Crystal & Symmetry & Theory & Remark & Mixing energy relative to LaVO$_4$ and LaAsO$_4$ in the I41/amd structure [meV atom⁻¹] \\
\hline
La$_2$VAsO$_8$ & I$\bar{4}$m2, no. 119 & WC & doubtful: it includes the strain energy of another functional's geometry & -0.541 \\